1. underdense amorphous InGaZnO4 of density 5.53 g/cm³, O atom (bonded to 1 In, 1 Ga and 2 Zn; to 1 In, 1 Ga and 1 Zn without the defect; 3.50 Å from the defect) at interstitial H (charge +1; as a hydroxyl; nearest metals Zn at 2.5 Å, In at 2.6 Å, Zn at 2.6 Å, Ga at 2.7 Å and Zn at 2.9 Å): DFT (r2SCAN) (remark: not checked against measurements; a learned potential made the glass; the structure isn't a minimum in HSE06; includes a lasting rearrangement of the glass; without the cell's charged background, about 0.2 eV higher per unit of positive charge; with the core hole its sign may differ) O 1s binding energy shift in the initial-state approximation, relative to the O mean in the pristine film -0.50 eV, change in the atom's initial-state O 1s binding energy on introducing the defect 0.12 eV